DFT results

## Ge1 Ni3 Si2 [#11], (100)-oriented surface, 11.4 Å slab
rev-vdW-DF2 results
density of states N(E) averaged over approximately EF ± 0.2 eV: 0.364 states/eV per atom

## Mo1 Nb4, (110)-oriented film, ~10 Å thick ({310} of the parent cubic lattice), outermost Nb replaced by Ni
DFT-PBEsol results
density of states N(E) averaged over approximately EF ± 0.2 eV: 0.978 states/eV per atom